Calculated properties

Formula & Case & Theory & Remark & Result \\
\hline
ZrCp(NMe2)3 adsorbed on GaN(0001), with OH on three in four of the top Ga atoms and H2O on the rest & coverage 0.95 per nm², intact & r2SCAN+rVV10 & not checked against measurements; the slab has an unscreened polarization field; the surface is metastable, as it has a lower form & adsorption energy (negative if bound) -0.87 eV \\
TiF4 adsorbed on Al-terminated γ-TiAl(110) precovered with 17.5 Al per nm² & A = 1.37 nm² & r2SCAN+rVV10//rev-vdW-DF2 & the same calculation in rev-vdW-DF2 missed its lab check on clean surfaces; the slab's lower magnetic state isn't used & adsorption energy (negative if bound) -2.09 eV; change in adsorption energy from the clean surface (positive if weaker) 0.81 eV \\
TaCl5 adsorbed on hydroxylated bixbyite In2O3(111), with 3.4 bridging OH per nm² & coverage 0.56 per nm², intact & RPBE-D3//r2SCAN+rVV10 & not checked against measurements; a bond of the surface opens & adsorption energy (negative if bound) -2.52 eV \\
O$_{3}$/a-Al$_{2}$O$_{3}$, clean amorphous surface & coverage 0.90 × 10¹⁴ cm⁻², molecular state & RPBE-D3//r2SCAN+rVV10 & not checked against measurements; one small patch, and a learned potential made the glass & adsorption energy (negative if bound) -0.83 eV \\
pyridine adsorbed on Si(111), with one F on each top Si atom & coverage 0.87 per nm², intact & HSE06-D3//r2SCAN+rVV10 & not checked against measurements; an idealized termination & adsorption energy (negative if bound) -0.38 eV \\
CF$_{2}$ on hydroxylated MgO(111) bearing 13.1 bridging OH groups per nm² & coverage 1.09 × 10¹⁴ cm⁻², molecular state & RPBE-D3//r2SCAN+rVV10 & not checked against measurements; at best metastable, as a reacted form is lower in r2SCAN+rVV10 & adsorption energy (negative if bound) -0.63 eV \\
Sc(N(CH3)2)3 adsorbed on Al/Sc-terminated Al3Sc(111) precovered with 6.9 CH3 per nm² & A = 2.03 nm² & rev-vdW-DF2 & this method missed its lab check on clean surfaces & adsorption energy (negative if bound) -1.21 eV \\
N$_{2}$H$_{4}$ adsorbate on Mo(110) precovered with acetylacetonate (acac) at an areal density of 2.3 nm⁻² & 1.75 nm² cell, acac: acetylacetonate & r2SCAN+rVV10//rev-vdW-DF2 & the same calculation in rev-vdW-DF2 missed its lab check on clean surfaces; the layer has a lower arrangement that the search missed & adsorption energy (negative if bound) -1.83 eV \\